DFT results

Compound, Space group, Case, Functional, Remark, Midgap formation energy [eV], Stable charge state q at midgap EF [e]
Mg3CdTe4, P-43m, "point defect Rh_Cd, ordered alloy, chemical potentials referenced to the elemental phases", rev-vdW-DF2 with HSE06 band edges, not checked against measurements, 2.47, 0.00
α-bismuth(III) telluride, -, "point defect Er_Bi, using elemental reference phases for the atomic chemical potentials", rev-vdW-DF2 with HSE06 band edges, the guest's 4f shell is frozen; not checked against measurements, -2.60, 0.00
LiNbO3-type lithium metatantalate, -, "point defect Mo_Li, using elemental reference phases for the atomic chemical potentials", HSE06, a hybrid suits this metal reservoir poorly; not checked against measurements, 0.65, 4
BiSbTe3, P2/m, "point defect As_i, ordered alloy, chemical potentials referenced to the elemental phases", r2SCAN+rVV10 with HSE06 band edges, an unsure finite-size correction; a lower state may be missing; not checked against measurements, 1.80, 3